Ca2H3Br [P-3m1, no. 164] by GGA-PBEsol -> V/N 14.5 Å³/atom
Ag5Mg5Ba2 [Pmmm, no. 47] by BEEF-vdW -> V/N 25.9 Å³/atom
Ir2Ba4O9 [P-3m1, no. 164] by r²SCAN -> V/N 16.0 Å³/atom
BiCuIn [F-43m, no. 216] by PET-OMat-S (machine-learned potential) -> V/N 24.5 Å³/atom
Pt2Ni2Ru2TiTa [Cmmm, no. 65] by MACE-MPA-0 (machine-learned potential) -> V/N 14.1 Å³/atom
Pd5AuPt2 [I4/mmm, no. 139] by r²SCAN -> V/N 15.3 Å³/atom
PtZr4Si [P4/mcc, no. 124] by PET-MAD-S 1.6 (machine-learned potential) -> V/N 20.1 Å³/atom
RhCo3As4S4 [R3, no. 146] by HSE -> V/N 14.6 Å³/atom
ordered Rb0.5Na0.5Mg0.75Cd0.25Bi [Fmm2, no. 42] by r²SCAN -> V/N 34.0 Å³/atom
CoMn6Ge [C2/m, no. 12] by MACE-MPA-0 (machine-learned potential) -> V/N 11.5 Å³/atom
In3CoSc3Ge2 [P-62m, no. 189] by SevenNet-0 (machine-learned potential) -> V/N 19.7 Å³/atom
YCuOSe [P4/nmm] by HSE -> V/N 16.5 Å³/atom